InGaZnO4 [P2/m], Pt on Ga's site, Ga and Zn ordered in rows, charge 0, spin 1/2, about Cs symmetry; DD-PBE0 on HSE06 geometries; total spin population on the Ga atoms: 0.00 electrons; total spin population on the In atoms: 0.00 electrons; total spin population on the O atoms: 0.36 electrons; total spin population on the Pt atoms: 0.61 electrons; total spin population on the Zn atoms: 0.03 electrons